Relaxed structures from a DFT study of N on As's site at the Ga core of the perfect 60° dislocation in GaAs (F-43m)

They can include metastable forms and reference structures, such as a clean host or a free molecule. Learned potentials proposed many of the starting structures, and made any amorphous part.

The defect in the dipole's cell (As287Ga288N, charge -2), relaxed in r2SCAN:
576
Lattice="18.9511 -19.7375 -0.8986 22.6495 19.7375 0.508 0 0 16.0337" pbc="T T T"
As 23.064 -3.688 0.012
Ga 18.353 -2.88 0.002
Ga 25.391 -2.849 -0.011
Ga 23.205 -6.151 0.141
As 16.114 -3.755 0.089
As 20.629 -16.855 0.206
Ga 23.011 -16.019 0.204
As 23.185 -13.552 0.235
As 25.615 -10.266 0.234
Ga 20.931 -9.444 0.222
As 20.894 -6.983 0.164
As 27.985 -6.914 0.217
Ga 16.275 -6.198 0.224
Ga 16.069 -16.048 0.255
As 16.256 -13.591 0.319
Ga 25.551 -12.757 0.253
Ga 18.562 -12.743 0.261
As 18.625 -10.285 0.265
Ga 27.961 -9.426 0.276
Ga 30.355 -6.07 0.339
As 30.464 -3.585 0.295
Ga 14.064 -9.49 0.382
As 14.019 -7.065 0.389
Ga 11.654 -3.022 0.416
As 11.144 -0.647 0.388
As 11.782 -10.303 0.505
Ga 32.908 -2.757 0.531
Ga 9.481 -6.376 0.617
As 7.168 -7.055 0.72
As 9.479 -3.991 0.743
As 40.407 -0.431 0.656
As 33.388 -0.303 0.653
Ga 35.811 0.424 0.668
As 36.403 2.848 0.818
Ga 5.175 -2.852 0.875
Ga 34.422 7.024 0.949
Ga 1.178 0.446 1.043
Ga 32.092 3.944 0.976
As 32.113 6.341 1.043
As 5.707 -0.434 1.072
Ga 8.134 0.332 1.07
As 8.819 2.746 1.14
As 29.851 3.111 1.114
Ga 27.588 7.034 1.188
As 27.534 9.469 1.236
Ga 29.818 10.271 1.151
Ga 11.36 3.452 1.269
As 11.317 6.002 1.256
Ga 13.658 6.918 1.334
As 13.666 9.433 1.288
Ga 25.338 13.597 1.339
Ga 25.443 3.781 1.412
As 18.409 6.152 1.413
As 25.311 6.219 1.353
Ga 20.716 6.986 1.406
As 20.674 9.448 1.379
Ga 16.01 10.268 1.355
Ga 22.976 10.293 1.353
As 23.032 12.749 1.381
As 16.076 12.754 1.36
Ga 18.432 13.56 1.399
As 25.507 16.049 1.419
As 16.259 2.832 1.469
As 23.215 2.875 1.501
Ga 18.563 3.686 1.497
As 18.624 16.023 1.457
Ga 20.991 16.867 1.463
As 14.453 -0.545 1.553
As 28.266 -0.386 1.561
Ga 16.684 0.384 1.677
Ga 23.652 0.439 1.722
As 21.39 -0.43 1.752
As 19.547 -3.71 2.026
Ga 21.83 -2.872 1.984
Ga 30.237 0.885 1.978
As 26.642 -3.649 2.066
Ga 14.945 -2.931 2.075
Ga 28.998 -2.752 2.104
As 17.169 -16.883 2.245
Ga 19.509 -16.022 2.215
Ga 22.03 -12.729 2.239
As 22.096 -10.263 2.229
Ga 24.429 -9.443 2.227
As 17.433 -7.012 2.228
As 24.406 -6.969 2.165
Ga 19.714 -6.166 2.159
Ga 26.739 -6.124 2.193
As 19.698 -13.563 2.258
Ga 15.163 -12.739 2.34
As 29.125 -10.319 2.302
Ga 17.483 -9.46 2.274
As 15.199 -10.301 2.371
As 31.514 -6.942 2.361
Ga 12.877 -6.27 2.411
As 12.761 -3.855 2.4
Ga 10.639 -9.53 2.532
Ga 33.878 -6.133 2.469
As 34.051 -3.651 2.527
As 10.621 -7.129 2.595
Ga 36.462 -2.866 2.577
Ga 6.082 -6.209 2.748
As 36.928 -0.428 2.66
Ga 39.312 0.42 2.664
Ga 8.47 -3.096 2.791
Ga 32.522 0.695 2.754
Ga 35.419 3.769 2.848
As 6.166 -3.775 2.852
As 35.524 6.197 2.933
As 2.261 -0.406 3.041
As 33.132 3.062 2.955
As 9.053 -0.727 3.098
Ga 4.64 0.442 3.073
As 5.195 2.87 3.105
Ga 7.647 3.624 3.138
Ga 28.754 3.905 3.141
Ga 30.992 7.104 3.073
As 30.966 9.51 3.137
As 7.757 6.116 3.163
As 28.71 6.313 3.211
Ga 10.139 6.893 3.239
As 12.67 2.704 3.313
As 24.117 9.469 3.348
Ga 12.508 10.289 3.289
Ga 26.408 10.294 3.259
As 26.435 12.737 3.318
Ga 13.153 0.233 3.436
As 26.598 2.901 3.401
Ga 14.995 3.632 3.43
As 14.883 6.116 3.364
As 21.89 6.164 3.413
Ga 17.212 6.963 3.404
Ga 24.169 7.02 3.364
As 17.187 9.44 3.368
Ga 19.514 10.266 3.383
As 19.58 12.732 3.4
Ga 21.905 13.575 3.393
Ga 24.433 16.898 3.437
As 19.776 2.858 3.526
Ga 22.052 3.705 3.494
As 22.099 16.033 3.457
Ga 27.096 0.47 3.611
As 17.921 -0.445 3.726
Ga 20.186 0.411 3.719
As 24.858 -0.431 3.767
As 23.04 -3.702 4.027
Ga 18.358 -2.879 4.01
Ga 25.354 -2.869 4.023
As 16.118 -3.752 4.097
As 20.628 -16.854 4.211
Ga 23.011 -16.02 4.212
As 23.184 -13.553 4.243
As 25.612 -10.269 4.243
Ga 20.931 -9.447 4.232
As 20.887 -6.987 4.174
As 27.973 -6.916 4.226
Ga 16.278 -6.194 4.232
Ga 23.198 -6.165 4.153
As 30.354 -3.429 4.215
Ga 16.097 -16.04 4.268
As 16.266 -13.584 4.33
Ga 25.551 -12.759 4.262
Ga 18.569 -12.74 4.271
As 18.625 -10.283 4.274
Ga 27.962 -9.432 4.286
Ga 30.319 -5.985 4.298
Ga 14.07 -9.485 4.391
As 14.022 -7.06 4.397
Ga 11.655 -3.021 4.426
As 11.143 -0.647 4.399
As 11.787 -10.295 4.515
Ga 32.887 -2.743 4.507
Ga 9.482 -6.373 4.627
As 7.169 -7.05 4.729
As 40.407 -0.427 4.66
As 33.485 -0.317 4.726
Ga 35.889 0.436 4.691
As 9.481 -3.989 4.753
As 36.437 2.864 4.834
Ga 5.175 -2.853 4.881
Ga 1.179 0.447 5.05
Ga 32.124 3.957 4.997
Ga 34.435 7.033 4.961
As 5.703 -0.433 5.08
Ga 8.132 0.331 5.078
As 8.817 2.745 5.149
As 29.881 3.122 5.146
As 32.124 6.351 5.059
Ga 27.564 7.077 5.236
Ga 29.819 10.276 5.165
Ga 11.358 3.451 5.278
As 11.315 6.001 5.265
As 13.671 9.424 5.31
As 27.525 9.499 5.258
Ga 25.34 13.594 5.338
Ga 25.468 3.719 5.418
As 18.412 6.149 5.419
As 25.32 6.177 5.354
Ga 13.659 6.91 5.35
Ga 20.719 6.983 5.411
As 20.677 9.446 5.385
Ga 16.014 10.264 5.367
Ga 22.979 10.295 5.356
As 16.082 12.75 5.377
As 23.034 12.751 5.386
Ga 18.437 13.558 5.41
As 25.508 16.048 5.422
As 16.263 2.83 5.476
As 23.222 2.86 5.514
Ga 18.567 3.682 5.505
As 18.636 16.022 5.471
Ga 21 16.871 5.474
As 14.461 -0.543 5.56
Ga 16.696 0.383 5.684
Ga 23.67 0.423 5.748
As 21.402 -0.436 5.766
As 28.268 -0.349 5.796
As 19.542 -3.711 6.039
Ga 21.823 -2.878 6.005
As 26.63 -3.645 6.086
Ga 14.949 -2.93 6.085
Ga 30.263 0.914 6.061
Ga 19.52 -16.02 6.226
Ga 22.034 -12.728 6.249
As 22.097 -10.262 6.239
Ga 24.43 -9.443 6.238
As 17.433 -7.01 6.238
As 24.403 -6.968 6.178
Ga 19.713 -6.166 6.171
Ga 26.734 -6.122 6.206
Ga 28.98 -2.746 6.153
As 17.186 -16.881 6.259
As 19.703 -13.56 6.269
As 29.123 -10.314 6.312
Ga 17.486 -9.458 6.284
As 31.485 -6.88 6.339
Ga 15.172 -12.733 6.351
As 15.202 -10.296 6.381
Ga 12.88 -6.267 6.42
As 12.764 -3.852 6.409
Ga 10.642 -9.526 6.544
Ga 33.866 -6.121 6.469
As 34.025 -3.64 6.519
As 10.623 -7.125 6.604
Ga 36.455 -2.863 6.577
As 36.96 -0.431 6.686
Ga 39.335 0.422 6.68
Ga 6.082 -6.203 6.757
Ga 8.469 -3.094 6.799
Ga 32.56 0.726 6.78
As 6.165 -3.77 6.86
Ga 35.445 3.781 6.864
As 35.533 6.207 6.946
As 33.155 3.085 6.977
As 9.052 -0.726 7.105
As 2.255 -0.405 7.052
Ga 4.637 0.442 7.083
As 5.191 2.87 7.114
Ga 7.645 3.624 7.147
Ga 30.995 7.108 7.092
As 30.968 9.514 7.148
Ga 28.764 3.905 7.186
As 7.757 6.117 7.174
As 28.712 6.318 7.225
Ga 10.14 6.895 7.248
As 12.671 2.704 7.32
As 24.117 9.466 7.346
Ga 12.495 10.324 7.281
Ga 26.397 10.319 7.275
As 26.431 12.754 7.329
Ga 13.154 0.234 7.439
As 26.601 2.913 7.448
Ga 14.997 3.627 7.438
As 14.888 6.11 7.372
As 21.889 6.161 7.417
Ga 17.215 6.961 7.411
Ga 24.167 7.014 7.356
As 17.192 9.437 7.377
Ga 19.519 10.265 7.39
As 19.585 12.731 7.409
Ga 21.909 13.577 7.4
Ga 24.437 16.896 7.445
As 19.779 2.857 7.533
Ga 22.056 3.702 7.506
As 22.104 16.035 7.467
As 17.929 -0.443 7.737
Ga 20.199 0.411 7.736
As 24.856 -0.422 7.817
Ga 27.087 0.501 7.831
As 23.043 -3.697 8.043
Ga 18.362 -2.877 8.025
As 16.121 -3.751 8.108
Ga 25.356 -2.859 8.057
As 20.627 -16.854 8.227
Ga 23.01 -16.02 8.225
Ga 20.932 -9.445 8.242
As 20.889 -6.984 8.185
As 27.971 -6.907 8.239
Ga 16.281 -6.193 8.244
Ga 23.199 -6.16 8.169
As 30.345 -3.409 8.249
Ga 16.106 -16.04 8.279
As 16.269 -13.583 8.341
As 23.184 -13.552 8.255
Ga 25.551 -12.757 8.273
Ga 18.571 -12.739 8.282
As 18.627 -10.282 8.284
As 25.612 -10.265 8.255
Ga 27.961 -9.426 8.298
Ga 30.314 -5.97 8.315
Ga 14.071 -9.483 8.402
As 14.024 -7.058 8.407
Ga 11.655 -3.019 8.433
As 11.144 -0.644 8.402
As 11.789 -10.293 8.525
Ga 32.886 -2.739 8.517
Ga 9.483 -6.371 8.637
As 7.17 -7.045 8.737
As 40.401 -0.426 8.686
As 33.495 -0.321 8.738
Ga 35.893 0.433 8.705
As 9.481 -3.987 8.761
As 36.451 2.86 8.845
Ga 5.176 -2.851 8.891
Ga 32.118 3.953 9.022
Ga 34.434 7.035 8.974
As 5.704 -0.432 9.088
Ga 8.133 0.333 9.086
Ga 1.176 0.447 9.066
As 32.125 6.351 9.075
As 8.817 2.747 9.157
As 29.87 3.152 9.192
Ga 27.558 7.094 9.242
Ga 29.819 10.283 9.175
Ga 11.359 3.452 9.285
As 11.316 6.003 9.273
Ga 13.658 6.917 9.347
As 13.669 9.435 9.297
As 27.522 9.514 9.262
Ga 25.457 3.772 9.442
As 18.412 6.15 9.426
As 25.307 6.215 9.358
Ga 20.719 6.983 9.418
As 20.677 9.446 9.392
Ga 16.013 10.269 9.369
Ga 22.979 10.294 9.358
As 23.035 12.75 9.392
As 16.078 12.755 9.375
Ga 18.435 13.561 9.414
Ga 25.339 13.597 9.353
As 25.509 16.05 9.434
As 16.26 2.83 9.483
As 23.224 2.873 9.526
Ga 18.564 3.684 9.51
As 18.63 16.025 9.475
Ga 20.996 16.871 9.481
As 14.455 -0.544 9.564
Ga 16.687 0.382 9.686
As 21.411 -0.423 9.788
Ga 23.683 0.44 9.797
Ga 21.837 -2.865 10.027
As 28.237 -0.3 10.015
As 19.553 -3.705 10.052
As 26.64 -3.626 10.11
Ga 14.946 -2.93 10.092
Ga 19.511 -16.022 10.242
As 22.099 -10.259 10.25
Ga 24.431 -9.435 10.249
As 17.437 -7.009 10.248
As 24.408 -6.958 10.191
Ga 19.718 -6.161 10.184
Ga 26.738 -6.105 10.22
Ga 28.987 -2.71 10.21
Ga 30.229 0.979 10.212
As 17.172 -16.883 10.28
As 19.701 -13.561 10.28
Ga 22.032 -12.726 10.26
As 29.125 -10.311 10.321
Ga 17.487 -9.456 10.295
As 31.499 -6.905 10.33
Ga 15.17 -12.733 10.36
As 15.203 -10.297 10.391
Ga 12.881 -6.265 10.43
As 12.762 -3.851 10.417
Ga 33.87 -6.123 10.473
As 34.034 -3.642 10.522
Ga 10.645 -9.521 10.553
As 10.625 -7.122 10.614
Ga 36.451 -2.862 10.584
As 36.917 -0.426 10.724
Ga 39.306 0.421 10.703
Ga 6.082 -6.203 10.767
Ga 8.47 -3.094 10.808
Ga 32.549 0.716 10.778
As 6.166 -3.77 10.87
Ga 35.445 3.778 10.869
As 33.169 3.071 10.983
As 35.533 6.203 10.955
As 9.053 -0.725 11.113
As 2.261 -0.407 11.062
Ga 4.641 0.442 11.092
As 5.195 2.871 11.124
Ga 30.99 7.124 11.103
Ga 7.647 3.626 11.157
As 7.758 6.118 11.183
As 28.704 6.367 11.231
As 30.973 9.527 11.157
As 12.671 2.705 11.328
Ga 28.802 3.969 11.269
Ga 10.14 6.898 11.257
Ga 12.502 10.313 11.279
Ga 26.401 10.312 11.291
As 26.433 12.75 11.341
Ga 13.155 0.234 11.447
As 26.603 2.998 11.44
Ga 14.996 3.632 11.443
As 14.885 6.117 11.376
As 21.884 6.167 11.426
Ga 17.214 6.964 11.417
Ga 24.158 7.036 11.365
As 17.189 9.441 11.382
As 24.112 9.481 11.356
Ga 19.517 10.266 11.396
As 19.581 12.732 11.415
Ga 21.907 13.573 11.408
As 19.768 2.862 11.539
Ga 22.045 3.708 11.511
As 22.101 16.031 11.474
Ga 24.434 16.896 11.455
As 17.904 -0.448 11.737
Ga 20.162 0.414 11.728
As 24.901 -0.359 11.855
Ga 18.353 -2.882 12.03
As 16.114 -3.757 12.115
As 23.084 -3.667 12.059
Ga 25.407 -2.796 12.096
Ga 27.122 0.645 12.098
As 20.63 -16.855 12.235
Ga 23.012 -16.019 12.233
As 20.902 -6.974 12.195
As 27.979 -6.902 12.247
Ga 23.214 -6.133 12.183
As 30.396 -3.492 12.24
Ga 16.076 -16.048 12.299
As 23.186 -13.55 12.263
Ga 25.552 -12.754 12.282
Ga 18.565 -12.74 12.292
As 18.629 -10.281 12.294
As 25.615 -10.262 12.262
Ga 20.936 -9.437 12.252
Ga 27.961 -9.419 12.308
Ga 16.274 -6.2 12.252
Ga 30.333 -6.009 12.305
As 16.26 -13.59 12.351
Ga 14.059 -9.496 12.41
As 14.017 -7.069 12.415
Ga 11.655 -3.018 12.442
As 11.145 -0.643 12.411
As 11.777 -10.316 12.532
Ga 32.874 -2.745 12.508
Ga 9.483 -6.37 12.645
As 7.17 -7.044 12.748
As 40.407 -0.432 12.688
Ga 35.798 0.428 12.741
As 9.48 -3.986 12.77
As 33.368 -0.311 12.796
Ga 5.175 -2.852 12.9
As 36.411 2.848 12.866
As 29.896 2.781 13.038
Ga 32.007 3.893 12.987
Ga 34.407 7.005 12.98
As 5.706 -0.434 13.097
Ga 8.135 0.332 13.095
Ga 1.179 0.446 13.072
As 32.102 6.301 13.068
As 8.819 2.746 13.165
Ga 29.819 10.284 13.184
Ga 11.36 3.452 13.293
As 11.318 6.003 13.28
Ga 27.569 7.089 13.267
As 13.668 9.434 13.306
As 27.525 9.51 13.285
Ga 25.433 3.815 13.412
As 18.41 6.152 13.436
As 25.298 6.248 13.369
Ga 13.659 6.919 13.357
Ga 20.717 6.987 13.427
As 20.674 9.449 13.402
Ga 16.011 10.27 13.378
Ga 22.977 10.294 13.374
As 16.075 12.755 13.384
As 23.033 12.75 13.404
Ga 18.432 13.56 13.423
Ga 25.339 13.596 13.363
As 25.508 16.049 13.443
As 16.257 2.832 13.492
As 23.21 2.878 13.528
Ga 18.561 3.686 13.52
As 18.625 16.022 13.483
Ga 20.992 16.866 13.49
As 14.453 -0.545 13.575
Ga 16.685 0.384 13.697
As 21.339 -0.438 13.777
N 27.898 0.323 13.786
Ga 23.586 0.424 13.751
Ga 21.821 -2.874 14.017
As 19.54 -3.715 14.056
As 26.795 -3.512 14.109
Ga 14.944 -2.932 14.101
Ga 19.514 -16.018 14.246
As 24.449 -6.922 14.195
Ga 19.709 -6.17 14.188
Ga 26.787 -6.016 14.223
As 17.176 -16.885 14.282
As 19.705 -13.557 14.286
Ga 22.038 -12.716 14.267
As 29.127 -10.316 14.327
As 22.112 -10.246 14.256
Ga 17.474 -9.47 14.301
Ga 24.447 -9.409 14.255
As 17.428 -7.02 14.255
Ga 29.287 -2.657 14.297
Ga 29.647 -0.205 14.278
Ga 15.137 -12.761 14.366
As 15.188 -10.318 14.398
As 31.498 -6.911 14.352
Ga 12.875 -6.272 14.436
As 12.76 -3.857 14.424
Ga 33.868 -6.119 14.485
As 34.02 -3.64 14.533
Ga 10.635 -9.536 14.556
As 10.619 -7.133 14.62
Ga 36.44 -2.868 14.593
As 36.931 -0.433 14.706
Ga 39.313 0.418 14.698
Ga 6.082 -6.203 14.777
Ga 8.469 -3.094 14.817
Ga 32.085 0.641 14.766
As 6.165 -3.771 14.879
Ga 35.327 3.714 14.876
As 33.021 2.976 14.972
Ga 28.827 3.76 15.02
As 35.494 6.156 14.96
As 9.053 -0.726 15.123
As 2.261 -0.408 15.069
Ga 4.641 0.441 15.1
As 5.196 2.869 15.132
Ga 30.978 7.09 15.087
Ga 7.648 3.624 15.164
As 7.759 6.116 15.19
As 28.731 6.213 15.201
As 30.963 9.499 15.16
As 12.671 2.704 15.337
Ga 10.141 6.896 15.264
Ga 12.504 10.313 15.292
Ga 26.4 10.316 15.302
Ga 26.926 0.63 15.356
As 26.564 3.035 15.429
As 14.884 6.117 15.386
As 21.882 6.17 15.439
Ga 17.213 6.964 15.427
Ga 24.157 7.031 15.386
As 17.186 9.441 15.392
As 24.112 9.479 15.374
Ga 19.515 10.267 15.407
As 19.579 12.732 15.425
As 26.431 12.752 15.353
Ga 21.906 13.572 15.419
Ga 13.153 0.233 15.458
Ga 14.995 3.632 15.454
Ga 22.045 3.712 15.512
As 22.1 16.03 15.483
Ga 24.433 16.895 15.463
As 19.769 2.863 15.551
Ga 20.163 0.416 15.749
As 17.904 -0.446 15.754
As 24.809 -0.424 15.778
